Simulation summary

Crystal & Symmetry & System & Functional & Remark & Result \\
\hline
tetragonal Al2Cu & I4/mcm & freestanding 3.11 nm (110) film, 29-layer slab, Al-terminated on both sides, outermost Al–Al interlayer spacing 1.35 Å before relaxation, ordered O adlayer on the top surface at 4.9 atoms/nm² & r²SCAN & - & O height above the topmost atom of the film -0.030 Å; smallest O adatom–Al nearest-neighbour separation 1.79 Å \\
hexagonal Co & P6_3/mmc & freestanding 1.19 nm (0001) film, thickness: 6 atomic layers, adsorbate: N (ordered, top side only), coverage: 9.6 atoms/nm² & r2SCAN on rescaled PBEsol geometries & - & largest atomic moment, m_max 1.92 μB; minimum local magnetic moment (negative if antiparallel to the largest) -0.04 μB; sum of local magnetic moments per 13-atom cell 20.81 μB \\
gaseous Ni(CO)3(NCMe) & - & name: (acetonitrile)tricarbonylnickel & r2SCAN-D4//ωB97X-D3(BJ) & not checked against measurements; the double hybrid and the other functionals disagree; the ion may have a lower form & adiabatic EA (anion relaxes to weakly associated fragments) 1.10 eV \\
SiO2(101) (α-cristobalite, 4.9 single silanols/nm²) & - & band of the O-H stretch of OH bonded to Hf (the 3rd highest in wavenumber of 3 such; one mode per cell) at the reacting site before the step Hf-O-H* + GaMe3 → Hf-O-GaMe2* + CH4 (earlier: HfCl4 binds at O-H and loses Cl as HCl, then H2O replaces the grafted group's Cl with OH, releasing HCl (three times)), slab model with a cell area of 1.6 nm² & r2SCAN+rVV10 & - & mean length of the bonds involved in the stretch 0.962 Å; Cartesian interatomic force constant along the bond 49.6 eV/Å² \\
substitutional Ga on an Al site near the amorphous Al2O3/amorphous InGa3Zn2O8 interface & - & 4-coordinated site (all O) in amorphous Al2O3, 2.0 Å away from interface 2 & TASK & one site in one model; one charge is only metastable; the glass itself may hold the carrier; the same calculation in HSE06 missed its lab check & defect level (+1/0) above EV of a-InGa3Zn2O8 -0.21 eV \\
an extra Pd atom in amorphous Si3N4 & - & mean over cells' lowest sites & DD-PBE0 on r2SCAN geometries & not checked against measurements; a learned potential made the glass; the guest binds to a flaw of the glass in some cells & (+2/+1) level relative to the valence band maximum 1.25 eV; (+1/0) level relative to the valence band maximum 1.80 eV \\
amorphous Ga2O3 & - & Ga atom (bonded to 5 O at 1.83 to 2.29 Å), defect-free, quenched sample 7 & r2SCAN with semicore states & such values missed their lab check; a learned potential made the glass & ⁷¹Ga quadrupole coupling constant (C_Q) 19.8 MHz \\
orthorhombic Mo2C & Pbcn & Na_{Mo} & r²SCAN & - & net Bader charge of sodium 0.77 e; local magnetic moment on Na 0 μB; relaxation volume ΔV_rel 2.8 Å³; closest Na-C contact 2.21 Å \\
monoclinic HfO2 & P2_1/c & nearest-neighbor Ti_{Hf}–Li_{i} pair, lowest-energy configuration for each charge state & HSE06 & not checked against measurements & relaxation volume in charge state 0 -0.4 Å³ \\
otherwise H-terminated Si(001)-2×1 & - & band of the antisymmetric Si-H stretch of SiH3 bonded to C (mixed with the antisymmetric Si-H stretch of SiH3 bonded to Si; one mode per cell) at the reacting site after the step Si2H6(g) → SiH3* + SiH3* (at the two atoms of one dimer (bare Si and bare C)), slab model with a cell area of 2.4 nm² & PBEsol & the product may have lower forms & mean length of the bonds involved in the stretch 1.500 Å \\
SnS-type Janus monolayer SnGeTe2 having Ge–Te atoms on the top face and Sn–Te atoms on the bottom face & - & polar distortion along zigzag, clamped to the polar-phase lattice constants & r2SCAN+rVV10 & not checked against measurements & relative energy (polar phase set to zero) 90.74 meV per 4-atom cell \\
bare Ir(111) surface & - & ordered monolayer of the thiol C12H10S (R-SH → RS* + ½ H2, R = biphenyl-4-yl), 5.24 molecules/nm², 2 per cell & r2SCAN+rVV10 on rev-vdW-DF2 geometries & this kind of calculation missed its lab check; such changes were mostly too negative & WF shift vs. uncoated substrate -2.79 eV \\
trigonal YOF & - & Au_{Y} & HSE06 & spin-orbit coupling matters here, and is left out; less sure for a partly filled d or f shell; a charge may not be stable; the host's gap may be too narrow & (0/−1) level relative to the valence band maximum 2.89 eV; (0/−1) level's depth below the conduction band minimum 3.75 eV; (−1/−2) level relative to the valence band maximum 3.11 eV; (−1/−2) level's depth below the conduction band minimum 3.53 eV \\
a-In–Ga–Zn–O with cation ratio In:Ga:Zn = 3:2:1 & - & O atom (neighbours Ga at 1.90 Å (which has 4 O), In at 2.28 Å (5 O), In at 2.34 Å (6 O), In at 2.35 Å (5 O); 2.48 Å from the defect) at an O vacancy (charge 0; the missing O was bonded to 4 In; nearest metals In at 1.7 Å, In at 2.1 Å, In at 2.1 Å, In at 2.3 Å and Ga at 3.3 Å) & r²SCAN & such values missed their lab check; a learned potential made the glass & ¹⁷O NMR quadrupolar coupling parameter C_Q -1.98 MHz; asymmetry parameter of the nuclear quadrupole interaction 0.32 \\
hydroxylated cubic bixbyite In2O3(111) (3.4 bridging OH/nm²) & - & surface In atom (bonded to 5 O, and to O of the adsorbate; 1.4 Å below the adsorbate-free surface's top heavy atom; one of 2 alike) beside the adsorbed product of the step OH* + EtOH → OEt* + H2O, surface concentration Γ = 0.56 nm⁻² & r2SCAN ΔSCF on r2SCAN+rVV10 geometries & its calibration, in a metal, may not carry over; the product may have lower forms & BE(In 3d5/2) relative to E_vac of the surface prior to adsorption (single-line experimental calibration) 448.43 eV \\
a free-standing (101) film of 8 cation layers cut from polar orthorhombic (Pca21) ZrO2 & - & polar axis c, with 1 × (O replaced by 2 F) on each face per 37 Å² cell, faces named by its polarization as cut & LDA on r2SCAN+rVV10 geometries & not checked against measurements; the film left that phase as it relaxed, and what it became depends on the search; the bare film is only metastable & reaction energy ΔEr of the pristine film with HF, releasing H2O, per O replaced by 2 F (negative if favourable) -3.699 eV \\
β-Si3N4(0001) functionalized with NH2 at 6.0/nm² and NH at 6.0/nm² & - & band of the antisymmetric Si-O stretch of O bonded to C and Si (one mode per cell) at the reacting site after the step N-H* + SiPh(OMe)3 → N-SiPh(OMe)2* + MeOH, slab model with a cell area of 1.5 nm² & r2SCAN+rVV10 & not checked against measurements; the product may have lower forms & IR band intensity per simulation cell (electric field along the surface normal) 16 km/mol \\
amorphous InZnO_x (In/Zn = 5/1) & - & O atom (bonded to 3 In and 1 Zn at 2.01 to 2.31 Å), defect-free, melt-quenched sample 3 & LAK on r2SCAN geometries & such values missed their lab check; a learned potential made the glass & ¹⁷O NMR quadrupolar coupling parameter C_Q -1.73 MHz \\
the reactant complex of the gas-phase protolysis Sn(CH3)(OH)3 + H2O → Sn(OH)4 + CH4 & - & singlet & ωB97X-D3(BJ) & - & entropy minus the summed entropies of the isolated reactants, all at 1 bar and 298 K -146.1 J/(mol K); Hirshfeld charge of the first reactant fragment -0.12 e \\
Ga adatom on bare InAs(110) & - & - & transition-state theory on rev-vdW-DF2 with r2SCAN+rVV10's prefactor & the same calculation in r2SCAN+rVV10 missed its lab check on barriers & jump rate per path along the easiest diffusion direction at 25 °C 6.1e+08 s⁻¹; jump rate per path along the easiest diffusion direction at 100 °C 3e+09 s⁻¹; jump rate per path along the easiest diffusion direction at 250 °C 1.9e+10 s⁻¹; jump rate per path along the easiest diffusion direction at 400 °C 5.1e+10 s⁻¹ \\
oxygen interstitial near the heterointerface of an amorphous Al2O3 film on amorphous InGaZnO4 & - & 0.5 Å into the amorphous InGaZnO4 from interface 2, bonded to 1 O + 1 Zn at charge +2, bonded to 1 Al + 2 In + 1 Zn at charge -2, Fermi level at the VBM of amorphous InGaZnO4, against O2 molecules & r²SCAN & one site in one model; not converged with the cell's size; its depth differs with its charge; not checked against measurements & defect formation energy E_f for q = -1 1.65 eV \\
surface step Ru(acac)3* → Ru(acac)2* + acac* on a slab of Ru(0001) carrying 3.1 preadsorbed C2H5 per nm² & - & 1.59 nm² cell, acac: acetylacetonate & harmonic transition-state theory on RPBE//rev-vdW-DF2 & a lower path may have been missed; only an estimate, as no saddle converged; may be too fast, as any rise to the separated fragments isn't counted; the reactant is unbound in this method, so this means little & log10 k_fwd (s⁻¹) at 200 °C -1.2; log10 k_fwd (s⁻¹) at 300 °C 1.4; log10 k_fwd (s⁻¹) at 400 °C 3.2 \\
adsorbate-free (100) surface of Si0.5Ge0.5 with p(2×2)-ordered tilted dimers & - & surface Si atom (bonded to 3 Ge, and to Cl of the adsorbate; 0.5 Å below the adsorbate-free surface's top heavy atom) beside reacted SiH2Cl2 (split into ClH2Si (on Ge) and Cl (on Si)), surface concentration Γ = 0.82 nm⁻² & r2SCAN+rVV10 & one random arrangement of the alloy; other products may be lower & minimum bond distance r_min(Si–Ge) 2.39 Å; Si-Ge bond length (max) 2.45 Å; substrate–adsorbate bond distance d(Si–Cl) 2.09 Å \\
one Re atom on free-standing single-layer 1H-MoS2 with a lone substitutional Nb on one Mo position & - & at the highest point of the minimum-energy path through the sheet & r2SCAN+rVV10 & - & shortest Re–Nb distance d_min 2.71 Å; E_def(sheet) 6.41 eV \\